crystal; space group; system; experiment; functional; result
YScSbAsO8; No. 119; -; -; HSE06+BSE; "binding energy of the lowest direct exciton 0.945 eV; energy of the lowest bright exciton 4.020 eV; refractive index at 589 nm with excitons 1.998"
AlBrI2; P-1; -; -; HSE06+BSE; "binding energy of the lowest direct exciton 1.318 eV; energy of the lowest bright exciton 3.487 eV; refractive index at 589 nm with excitons 1.996"
strontium hafnium oxide Sr2Hf3O8; No. 12; -; -; HSE06+BSE; "binding energy of the lowest direct exciton 0.939 eV; energy of the lowest bright exciton 5.264 eV; refractive index at 589 nm with excitons 1.991"
KZrF5; Immm; -1.5% biaxial strain in the (001) plane; -; HSE06+BSE; "binding energy of the lowest direct exciton 3.573 eV; energy of the lowest bright exciton 6.839 eV; refractive index at 589 nm with excitons 1.454"
InAsO4; No. 82; in the InPO4 lattice; -; HSE06+BSE; "binding energy of the lowest direct exciton 1.363 eV; energy of the lowest bright exciton 3.849 eV; refractive index at 589 nm with excitons 1.780"
yttrium aluminum fluoride YAlF6; No. 225; (001) plane strained biaxially by +3%; -; HSE06+BSE; "binding energy of the lowest direct exciton 2.351 eV; energy of the lowest bright exciton 7.597 eV; refractive index at 589 nm with excitons 1.449"
CuCOBr; No. 31; -; -; HSE06+BSE; "binding energy of the lowest direct exciton 2.232 eV; energy of the lowest bright exciton 1.754 eV"
CsRb2PF6; No. 146; -; -; HSE06+BSE; "binding energy of the lowest direct exciton 1.611 eV; energy of the lowest bright exciton 4.534 eV; refractive index at 589 nm with excitons 1.592"
monoclinic BaCO3; -; -; BaCO3 (Pnma): refractive index = 1.6 (pigment); HSE06+BSE; "binding energy of the lowest direct exciton 2.567 eV; refractive index at 589 nm with excitons 1.729"
rubidium sodium sulfide RbNaS; No. 216; -; -; HSE06+BSE; "binding energy of the lowest direct exciton 0.588 eV; energy of the lowest bright exciton 2.616 eV; refractive index at 589 nm with excitons 2.387"
cesium gallium selenide CsGaSe2; No. 5; -; -; HSE06+BSE; binding energy of the lowest direct exciton 1.098 eV
Sr2Si3GeO10; No. 2; in the Ca2Si3GeO10 lattice; -; HSE06+BSE; "binding energy of the lowest direct exciton 0.963 eV; refractive index at 589 nm with excitons 1.863"